DFT results

PBEsol ΔSCF on r²SCAN+rVV10 geometries gives a Si atom (in H2ISi; bonded to 2 H and I, and to Ta of the surface) of reacted SiH2I2 (split into H2ISi (on Ta) and I (on Ta)) on clean c-TaN(100) with a distorted structure (θ = 0.65 nm⁻²) (remark: its lab check passed, but had no case like this; the thin slab distorts; the surface is metastable, as it has a lower form; the slab is probably too thin, so it may be 0.4 eV off; other products may be lower) a Si 2p3/2 core-level binding energy relative to E$_F$ (calibrated against one experimental peak) of 100.15 eV.

r²SCAN on HSE06 geometries predicts that B at an interstitial site in 4H-silicon carbide (4H polytype, charge +2, spin 1/2, about C3v symmetry, nucleus: C with 4 Si at 1.87 to 1.90 Å, 4.49 Å from the atom with the most spin, mean of 3 alike) has a N↑ − N↓ in the atom's Voronoi cell of 0.011 electrons.